Calculated properties

When ZnSnS2 (Imma, no. 74) is calculated with rev-vdW-DF2, the density is 4.265 g/cm³, the avg. NN distance r_NN is 2.496 Å, the lattice constant a is 6.873 Å, the lattice parameter b is 6.890 Å, the c is 8.163 Å and the average distance from the S site to its 4 nearest neighbors is 2.579 Å.
When HfTi2VSe8 (Pmmm) is calculated with PBE, the density is 5.614 g/cm³, the avg. NN distance r_NN is 2.524 Å, the lattice constant a is 3.621 Å, the lattice parameter b is 8.826 Å, the c is 8.855 Å and the average distance from the Se site to its 3 nearest neighbors is 2.570 Å.
When ordered PbZr0.5Ti0.5O3 (P4mm, no. 99) is calculated with PBE, the density is 7.559 g/cm³, the avg. NN distance r_NN is 2.047 Å, the lattice constant a is 5.673 Å, the c is 4.434 Å and the min. NN distance for Pb is 2.534 Å.
When ordered In0.5Ga0.5Sb (Pm, no. 6) is calculated with PBEsol, the density is 5.629 g/cm³ and the avg. NN distance r_NN is 2.706 Å.
When Sn4Pb9Si3 (P3m1, no. 156) is calculated with PBEsol, the density is 7.199 g/cm³, the avg. NN distance r_NN is 2.772 Å, the lattice constant a is 4.560 Å, the c is 31.05 Å and the average distance from the Pb site to its 4 nearest neighbors is 2.895 Å.
We ran PBE on YbMnO2 (R-3m, no. 166) (remark: not the ground state) and found that its density is 8.960 g/cm³, its avg. NN distance r_NN is 2.279 Å, its lattice constant a is 3.277 Å, its c is 15.54 Å and its average distance from the Yb site to its 6 nearest neighbors is 2.321 Å.
When Nb3Zr2N5 (R-3m, no. 166) is calculated with LDA, the density is 8.156 g/cm³, the avg. NN distance r_NN is 2.202 Å, the lattice constant a is 3.134 Å, the c is 38.15 Å and the average distance from the Nb site to its 6 nearest neighbors is 2.194 Å.
When ordered Al0.5In0.5 (Imma, no. 74) is calculated with PBE, the density is 5.278 g/cm³, the avg. NN distance r_NN is 3.125 Å, the lattice constant a is 6.376 Å, the lattice parameter b is 8.956 Å and the c is 6.250 Å.
When HfP2S6 (Fdd2, no. 43) is calculated with r2SCAN, the density is 2.912 g/cm³, the avg. NN distance r_NN is 2.077 Å, the lattice constant a is 7.971 Å, the lattice parameter b is 11.43 Å, the c is 21.67 Å and the average distance from the Hf site to its 6 nearest neighbors is 2.546 Å.
Measurements on TiCoSb (F-43m) find a = 5.872 Å (MgAgAs type (half-Heusler)). When half-Heusler titanium cobalt antimonide is calculated with PBEsol, the density is 7.714 g/cm³, the avg. NN distance r_NN is 2.519 Å, the lattice constant a is 5.817 Å and the average distance from the Co site to its 8 nearest neighbors is 2.519 Å.
Experiment gives Cu (Fm-3m) a density of 8.9 g/cm³ (fcc, 298 K) and a = 3.615 Å (fcc). We ran PBEsol on fcc copper and found that its density is 9.300 g/cm³, its avg. NN distance r_NN is 2.522 Å, its lattice constant a is 3.567 Å and its average distance from the Cu site to its 12 nearest neighbors is 2.522 Å.
We ran PBEsol on Hf2SiC3 (Cm, no. 8) and found that its density is 9.817 g/cm³, its avg. NN distance r_NN is 1.862 Å, its lattice constant a is 10.52 Å, its lattice parameter b is 2.950 Å, its c is 5.282 Å and its conventional unit cell angle β is 119.6 °.
When CuPt-ordered InGaP2 (R3m) is calculated with PBEsol, the density is 4.506 g/cm³, the avg. NN distance r_NN is 2.402 Å, the lattice constant a is 3.999 Å, the c is 19.68 Å and the average distance from the P site to its 4 nearest neighbors is 2.454 Å.
We ran PBEsol on ordered In0.5Al0.5Sb (P3m1, no. 156) and found that its density is 5.022 g/cm³, its avg. NN distance r_NN is 2.710 Å, its lattice constant a is 4.469 Å, its c is 7.365 Å and its average distance from the Al site to its 4 nearest neighbors is 2.701 Å.
We ran PBEsol on Al3NAs2 (P3m1, no. 156) and found that its density is 3.693 g/cm³, its avg. NN distance r_NN is 2.177 Å, its lattice constant a is 3.708 Å, its c is 9.244 Å and its average distance from the N site to its 4 nearest neighbors is 2.115 Å.
We ran PBEsol on HfWO5 (Pmn21) and found that its density is 7.430 g/cm³, its avg. NN distance r_NN is 1.893 Å, its lattice constant a is 3.834 Å, its lattice parameter b is 3.903 Å, its c is 13.21 Å and its average distance from the Hf site to its 5 nearest neighbors is 2.029 Å.